Si(100)-(2×1), with one H on each dimer atom, band of the Hf-N stretch of N bonded to two C and Hf (mixed with the rock of CH3 bonded to C; skeletal bend at N bonded to two C and Hf; 3 modes per cell) at the reacting site after the step Si-H* + Hf(NEtMe)4 → Si-Hf(NEtMe)3* + HNEtMe, 1.2 nm² cell by rev-vdW-DF2 (remark: the product may have lower forms) → intensity-weighted mean harmonic frequency 565 1/cm
amorphous SiO2 surface model (OH coverage = 4.1 nm⁻²), band of the antisymmetric Mo-O stretch of O bonded to Mo and Si (mixed with the Si-O stretch of OH bonded to Si; one mode per cell) at the reacting site after the step O-H* + O-MoCl4* → (O)2MoCl3* + HCl (earlier: MoCl5 binds at O-H and loses Cl as HCl), 1.5 nm² cell by DFT-PBEsol (remark: such values missed their lab check in r2SCAN+rVV10; one small patch, and a learned potential made the glass; the product may have lower forms) → harmonic frequency 948 1/cm
β-Si3N4, C dopant on a Si site paired with a Mg dopant on a Si site (C_Si–Mg_Si), charge -2, C1 symmetry, local vibrational mode: the 2nd highest of 3 found about its light atoms by RPBE at r2SCAN's lattice (remark: further local modes may be missing) → harmonic vibrational frequency 1187 1/cm
bare (-111) surface of monoclinic HfO2, band of the Mo-O stretch of O bonded to two Hf and Mo (one mode per cell) at the reacting site after the step MoO2Cl2 → MoO2Cl* + Cl*, 1.3 nm² cell by rev-vdW-DF2 (remark: such values missed their lab check in r2SCAN+rVV10; the product may have lower forms) → harmonic frequency 697 1/cm